First-principles data

Mo2CuSbO8 (C2/c) by HSE06 with spin–orbit coupling => undoped Seebeck coefficient (900 K) -774 μV/K
SnY2Se4 (C2/m) by r²SCAN with spin–orbit coupling (remark: The undoped crystal's own electrons and holes change the coefficient by 10 μV/K or more up to 10¹⁸ per cm³ at 900 K, and the second set's often at heavier doping and lower temperature too. Those values hang on the gap, and on giving electrons and holes the same relaxation time. r2SCAN usually makes a gap too narrow. HSE06 gives these bands a gap of 1.20 eV) => undoped Seebeck coefficient (600 K) -134 μV/K, undoped Seebeck coefficient (900 K) -108 μV/K